Calculated properties

Within r2SCAN, Nd1 Ni4 Si1 (space group Cmmm, #65) is found to have a states at the Fermi level of 0.64 per eV per atom.
Within r2SCAN+rVV10, Au1 Bi2 Te1 (space group R3̄m, #166) is found to have a theoretical band gap with spin-orbit coupling of 0.00 eV.
Cs3SbF8 (space group P63mc) was studied in r2SCAN, where its energy of formation equals -2.84 eV/atom.
Pt4 Rh5 (space group I4/mmm, #139) was studied in r2SCAN, where its volume equals 14.4 Å³/atom.
Within r2SCAN + SOC, C₆H₉ClN₂O₆P₂ (space group P1̄, #2) is found to have a r2SCAN gap with the coupling of 2.57 eV.
Within r2SCAN+rVV10, Au1 Sb1 Sr1 (space group P6̄m2, #187) is found to have a states at the Fermi level of 0.23 per eV per atom.
Sb-121 Mossbauer data on Cd1 K1 Sb1 (space group P4/nmm, #129) was studied in r2SCAN+rVV10, where its isomer shift against InSb (Sb) equals 0.44 mm/s, its quadrupole coupling (Sb) equals -0.53 mm/s, its field gradient Vzz (Sb) equals 1.22 ×10²¹ V/m² and its field gradient's asymmetry (Sb) equals 0.00.
Within r2SCAN, Os-189 Mossbauer data on Hg1 O6 Os1 Sr2 (space group R3, #146) is found to have an isomer shift against a source of ¹⁸⁹Ir (Os) of -1.11 mm/s.
Within r2SCAN, Hf1 Ti1 Zr1 (space group P6̄m2, #187) is found to have an energy of formation of 0.02 eV/atom.
Cu6 Pd5 Pt1 (space group C2/m, #12) was studied in r2SCAN, where its theoretical band gap with spin-orbit coupling equals 0.00 eV.
Ca2 La1 Si4 Zn4 (space group Immm, #71) was studied in r2SCAN, where its nearest neighbours (Si–Si) equals 2.37 Å, its nearest neighbours (Zn–Si) equals 2.38 Å, its nearest neighbours (Ca–Si) equals 3.18 Å and its nearest neighbours (La–Zn) equals 3.20 Å.
Fe4 Mg1 V1 (space group F4̄3m, #216) was studied in r2SCAN + SOC, where its orbital moments (spins along a, V) equals -0.034 μB and its orbital moments (spins along a, Fe) equals 0.039 μB.
Cd2 Ra1 Sb2 (space group P3̄m1, #164) was studied in r2SCAN+rVV10, where its distance to the next valence band equals 0.00 eV.
Within HSE06, Cl6 Cu1 Li2 Pd1 (space group P1, #1) is found to have a sizes of the largest moments within atomic spheres (Cu) of 0.65 μB.
Within r2SCAN, FrCr3S5 (space group C2/m) is found to have an effective density of valence states at 300 K of 1.2e+20 per cm³, a distance to the next valence band of its spin of 0.04 eV and a distance to the valence top of the other spin of 0.25 eV.
Within r2SCAN+rVV10, C₁₁H₁₇Br₂N₃Zn (space group P1̄, #2) is found to have a distance to the next valence band of 0.03 eV.
nickel diselenite (NiSe₂O₅) (space group Pbcn, #60) was studied in r2SCAN+U shifted to the HSE06 gap, where its onset of direct absorption at 1 per μm equals 4.41 eV, its theoretical onset above band gap equals 0.36 eV, its onset of direct absorption at 10 per μm equals 4.83 eV, its direct absorption at 589 nm equals 0.00 per μm and its efficiency of an ideal solar cell 0.5 μm thick by direct absorption equals 0.0 %.
Al1 Pt1 Sm1 (space group Pnma, #62) was studied in r2SCAN (remark: 4f levels left out), where its theoretical band gap equals 0.00 eV.
Ag3 Au2 Zn9 (space group C2/m, #12) was studied in r2SCAN, where its electrons per atom (filled shells, Ag 4d) equals 9.9, its band centre from the Fermi level (filled shells, Ag 4d) equals -5.26 eV, its electrons per atom (filled shells, Au 5d) equals 9.8, its band centre from the Fermi level (filled shells, Au 5d) equals -5.20 eV, its electrons per atom (filled shells, Zn 3d) equals 10 and its band centre from the Fermi level (filled shells, Zn 3d) equals -7.86 eV.
Cd1 Np4 O12 (space group C2/m, #12) was studied in r2SCAN+U, where its net moment equals 0.00 μB/atom.
Within r2SCAN, Cu3 Ni2 Ti2 (space group C2/m, #12) is found to have an elastic constant (C11) of 263 GPa, an elastic constant (C12) of 144 GPa, an elastic constant (C13) of 110 GPa, an elastic constant (C22) of 216 GPa, an elastic constant (C23) of 172 GPa and an elastic constant (C33) of 217 GPa.
Ir-193 Mossbauer data on iridium monoboride (IrB) (space group P4/nmm, #129) was studied in r2SCAN, where its isomer shift against Ir metal (Ir) equals 0.23 mm/s.
Within r2SCAN, Cs1 Sn1 (space group I4₁/acd, #142) is found to have a theoretical least direct gap with spin-orbit coupling of 0.95 eV.
Cr2IrAl2B2 (space group Cmmm) was studied in r2SCAN, where its electrons per atom (filled shells, B 2p) equals 2.5 and its band centre from the Fermi level (filled shells, B 2p) equals -5.46 eV.